Calculated properties

SnPt5Ca (R-3m) by r2SCAN → atomic volume 18.3 Å³ per atom
NaYbC2O6 (R-3) by r2SCAN → atomic volume 11.8 Å³ per atom